| Crystal | Symmetry | lab value | Functional | Elastic shear modulus [GPa] | Young's modulus E [GPa] | Poisson's ratio ν | D$_{calc}$ [g cm⁻³] | Bulk modulus of elasticity [GPa] | Universal anisotropic index |
|---|---|---|---|---|---|---|---|---|---|
| Zr$_{3}$IrPt$_{2}$Zn$_{3}$ | P$\bar{6}$2m | - | r2SCAN meta-GGA | 33.5 | 93.0 | 0.39 | 11.3 | 113 | 9.2 |
| NdB$_{6}$ | Pm$\bar{3}$m | density = 4.93 g/cm³ (cubic, 298 K), bulk modulus = 205 GPa (single crystal, 200 K, ultrasonic) | r2SCAN meta-GGA | 119 | 292 | 0.23 | 4.93 | 182 | 1.7 |